MgO (P63mc), (11-20) surface, 8.1 Å film; vdW-DF; ionization potential (IP) 5.40 eV [experimental value: MgO (Fm-3m): ionisation energy 6.7 eV (MIES)]
palladium(II) selenide (PdSe) (P4₂/mmc, #131), (101) face, film thickness 6.3 Å; v2-sregTM; ionization potential (IP) 5.23 eV